Calculated properties

We ran optB86b-vdW on r²SCAN geometries on solute K atoms in tungsten semicarbide (W$_2$C) (P-31m, trigonal) (rich limits set by the pure elements or spontaneous vacancies, ignoring other compounds) (remark: the same calculation in r2SCAN missed its lab check) and found that its equilibrium activation energy for diffusion by the W vacancy mechanism, relative to its most stable site (W-rich limit) is 4.37 eV and its equilibrium activation energy Q for diffusion via W vacancies in the C-rich limit, measured from its lowest-energy site is 4.29 eV.